Simulation summary

Compound, Case, Functional, Remark, Interatomic distance from the attacked Ti center to the leaving-group O [Å], Ti–O_mol distance at the attacked Ti [Å], r(O_mol···H_transferred) [Å], O(leaving)–H(transferred) distance [Å]
amorphous TiSi2O6, "reaction Ti-O + H2O → Ti-OH + H-O of one molecule with one Ti-O bond, at one 1.75 Å bond picked for a low transition state, with the attacked Ti bonded to 4 O, and the leaving O to 2 Ti at an angle of 99° to the bond, with the molecule beside it, before it reacts", r2SCAN+rVV10, a learned potential made the glass; other bonds change too, 1.78, 2.11, 0.99, 2.76